- LiBaInSb2 (I-4m2): SOGGA11 formation energy from the elements -0.8 eV/atom
- tetragonal Cu2Au4Ni (I4/mmm): HSE06 calculated band gap 0.0 eV
- rhombohedral HfCdO3 (R-3), biaxial ε∥ = +1.6%, (10-10) plane: r2SCAN50 calculated min. direct gap 7.932 eV
- tetragonal Ga4NAs2Sb (I-42m): LDA atomic volume 20 Å3/atom
- L12 CrNi3 (Pm-3m): r²SCAN minimum optical phonon frequency ω_min at the Γ point (imaginary modes negative) 221.1 cm^-1
- orthorhombic Ag2SiTe3 (Imm2): PET-OMat-S (machine-learned potential) formation energy from the elements -0.1 eV/atom
- tetragonal CuFr2F5 (P4/mmm): MVS magnetic moment per atom 0.2 μB per atom
- rhombohedral CsSbTe2 (R3m): PBEsol bulk elastic modulus 28 GPa
- rhombohedral CuIrSr2 (R3m): LDA density of electronic states g(E) within roughly 0.2 eV on either side of the Fermi level 0.549 states/eV per atom, mean Fermi velocity ⟨vF⟩ 2.364 10⁵ m/s
- tetragonal InTi2HfC (P4/mmm): optB88-vdW atomic volume 16 Å3/atom
- trigonal Ag2LaSrSi2 (P-3m1): PBEsol bulk elastic modulus 67 GPa
- orthorhombic ordered W0.75Mo0.25O2 (Pmm2): HSE06+D3(BJ) calculated band gap 1.3 eV
- hexagonal AlKSi (P6_3/mmc): PBEsol (remark: doubtful) mean electronic dielectric constant ε∞ 14.45, mean κ_lat (T = 300 K) 6.820 W m-1 K-1, lattice thermal conductivity perpendicular to the c axis at 300 K 9.134 W m-1 K-1, lattice thermal conductivity (κxx + κyy + κzz)/3 at 300 K with one isotope per element 6.920 W m-1 K-1, directionally averaged long-wavelength refractive index 3.801
- NiAlO3 (R-3): LDA (remark: doubtful: it includes the strain energy of another functional's geometry) formation energy from the elements -2.1 eV/atom
- orthorhombic Al2PtCo (Pmc2_1): PET-OMat-S (machine-learned potential) minimum optical phonon frequency ω_min at the Γ point (imaginary modes negative) 71.35 cm^-1
- rhombohedral RhRbTe2 (R3m): SCAN formation energy from the elements -0.7 eV/atom
- orthorhombic GaMgAsO (Pca2_1): PBEsol hole eff. mass (directional harmonic avg.) 2.869 mₑ, Voigt–Reuss–Hill shear modulus 34.42 GPa, VRH-averaged elastic modulus E 90.45 GPa, isotropic Poisson ratio (VRH) 0.314, vL (polycrystal) 5.266 km/s
- rhombohedral TaLaSr2Se6 (R-3): PBEsol bulk elastic modulus 52 GPa
- hexagonal SnAg5 (P-62m): HSEsol atomic volume 18 Å3/atom
- trigonal Hg2MgTe3 (P3m1): r²SCAN (remark: without LO-TO splitting) ω_max(Γ) 248 cm^-1
- monoclinic Ca4Sr2TeSe5 (C2), [100]–[010] shear strain: +3.38%: HSE06 minimum optical phonon frequency ω_min at the Γ point (imaginary modes negative) 81.65 cm^-1
- monoclinic Sc4YLa3S12 (Pm): PBEsol vt (polycrystal) 2.987 km/s, Debye temperature (elastic) 356.6 K
- monoclinic ordered In0.5Ga0.5P (Cm): r²SCAN minimum optical phonon frequency ω_min at the Γ point (imaginary modes negative) 56.51 cm^-1
- orthorhombic ordered Ge0.2Si0.8C (Imm2): LDA (remark: doubtful: it includes the strain energy of another functional's geometry) formation energy from the elements -0.1 eV/atom
- tetragonal ordered Cd0.8Zn0.2Te (I-4m2): Stillinger-Weber (force field) (remark: without LO-TO splitting) ω_max(Γ) 257 cm^-1
- orthorhombic AlZrHf2C4 (Pmmm): optPBE-vdW atomic volume 12 Å3/atom
- tetragonal Pd2NbHf3 (P4mm): WC (remark: doubtful: the result may owe much to the strain of another method's geometry) density of electronic states g(E) within roughly 0.2 eV on either side of the Fermi level 0.646 states/eV per atom
- orthorhombic GaBNAs (Pmc2_1), at the lattice parameters of GaBNP: HSE12 calculated min. direct gap 1.203 eV
- LaPtGe (I41md): r²SCAN ρ × λ parallel to the c axis 31.09 10⁻¹⁶ Ω m²
- orthorhombic InCo2Sc (Cmmm): r²SCAN atomic volume 15 Å3/atom
- RbNa2SbSeS3 (Cm): GW (G₀W₀@r2SCAN) calculated band gap 4.0 eV
- SrCdIn2Sn (I4mm): r²SCAN mass density 6.302 g/cc, mean nearest-neighbor separation 2.998 Å, unit cell dimension a 4.891 Å, lattice constant c 12.08 Å, avg. NN distance at the Cd site (5 neighbors) 2.860 Å